Compound	Space group	System	Theory	Remark	Result
InCdRbI4Br2	C2	-1.5% biaxial strain parallel to (001)	HSE06 hybrid DFT	-	maximum first-shell I–neighbour separation r_max 2.985 Å; perpendicular strain ε_⊥ along the (001) normal 1.916 %
C3H4I2O2	P21/c	at 1 GPa	HSE06+D3	-	maximum first-shell I–neighbour separation r_max 2.137 Å; volume strain ε_V -9.357 %
CdGeI4	C2/m	at 6 GPa	r2SCAN+rVV10	-	maximum first-shell I–neighbour separation r_max 2.926 Å; volume strain ε_V -16.59 %
SnBrI	Pnma	+0.5% biaxial strain parallel to (001)	r2SCAN+rVV10	-	maximum first-shell I–neighbour separation r_max 3.072 Å; perpendicular strain ε_⊥ along the (001) normal -0.467 %
C14H12F12I2N2	P-1	at 6 GPa	r2SCAN+D3(BJ)	-	maximum first-shell I–neighbour separation r_max 2.148 Å; volume strain ε_V -21.35 %
KSbI4	C2/m	+0.75% biaxial strain in the (100) plane	HSE06+D3	-	maximum first-shell I–neighbour separation r_max 3.064 Å; perpendicular strain ε_⊥ along the (100) normal -0.632 %
C4H7I2NTe2	Cc	+3.6% uniaxial strain along [001]	HSE06 hybrid DFT	doubtful: the result may have an error that comes from the set-up or the analysis	maximum first-shell I–neighbour separation r_max 3.674 Å
CoI3	C2/m	+1.6% [010] uniaxial strain	r2SCAN+rVV10	-	maximum first-shell I–neighbour separation r_max 2.611 Å; mean strain normal to the load axis -0.369 %
CdI3	C2	+1.6% biaxial strain in the (100) plane	r2SCAN meta-GGA	-	maximum first-shell I–neighbour separation r_max 2.937 Å; perpendicular strain ε_⊥ along the (100) normal -0.210 %
C30H15IN9	P1	at 2 GPa	rVV10	-	maximum first-shell I–neighbour separation r_max 2.102 Å; volume strain ε_V -10.67 %
C13H6F3I2N	P212121	at 6 GPa	HSE06+D3	-	maximum first-shell I–neighbour separation r_max 2.075 Å; volume strain ε_V -23.76 %
ICl3	P-1	-	HSE06+D3	-	maximum first-shell I–neighbour separation r_max 2.355 Å
SrGe2I6	C2/m	+1% biaxial strain parallel to (001)	r2SCAN+rVV10	-	maximum first-shell I–neighbour separation r_max 3.280 Å; perpendicular strain ε_⊥ along the (001) normal -0.987 %
TiK2Br4I2	C2/m	at 1.5 GPa	HSE06 hybrid DFT	-	maximum first-shell I–neighbour separation r_max 2.747 Å; volume strain ε_V -11.18 %
ScBr2I	C2/m	+2.4% biaxial strain parallel to (001)	HSE06+D3	-	maximum first-shell I–neighbour separation r_max 2.896 Å; perpendicular strain ε_⊥ along the (001) normal -1.050 %
I2Br	C2	-0.5% [100] uniaxial strain	r2SCAN+D3(BJ)	-	maximum first-shell I–neighbour separation r_max 2.882 Å